Simulation summary

crystal & symmetry & functional & spin moment of gadolinium [μ_B] \\
\hline
GdAgGe & P-62m & revPBE+D3 & 6.98 \\